First-principles data

- Mo vacancy near the interface of h-BN on monolayer MoS2, interface 2, 3.1 Å into the single-layer MoS2, bonded to 6 S: HSE06+D3(BJ) (remark: one site in one model; the carrier is trapped on other atoms nearby; a broken-symmetry spin state; this method missed its lab check) 95Mo isotropic hyperfine interaction at the main spin-bearing atom, charge state -1 51.2 MHz